DFT results

Compound, Symmetry, expt., Theory, Enthalpy of formation [eV per atom]
Zr₃Ni₃C, Fd3̄m, -, DFT (r2SCAN), -0.52
Hg8Cd7IrTe8Se8, P1, -, r²SCAN+rVV10, -0.30
YNbN₂, P6₃/mmc, -, DFT (r2SCAN), -1.65
SrHo₈Cu₈Pb₇, Fmm2, -, DFT (r2SCAN), -0.30
MgHg₂Cd₂Te₅, C2, -, DFT (r2SCAN), -0.51
Ta₂Te, P4/nmm, -, r²SCAN+rVV10, -0.26
V3W2Mo, P-3m1, -, DFT (r2SCAN), -0.10
AgSb₂Te₄, R3̄m, -, r²SCAN+rVV10, -0.11
Sc₃Te₂Se₂, C2/m, -, DFT (r2SCAN), -1.69
MgBe₂Se₃, Cmc2₁, -, r²SCAN+rVV10, -1.08
Ba₃VO₅, I4/mcm, -, r²SCAN+U, -2.94
MgSiSbP, I2₁2₁2₁, -, r²SCANh, -0.28
Cs3AcF6, P21/c, -, DFT (r2SCAN), -3.51
Ta₂Nb₂C₃, C2/m, -, DFT (r2SCAN), -0.70
Ce₅Ge₃C, P6₃/mcm, -, DFT (r2SCAN), -0.72
eta′-Cu₆Sn₅, -, "formation enthalpy = -77.4 kJ/mol (η', 298 K)", DFT (r2SCAN), 0.02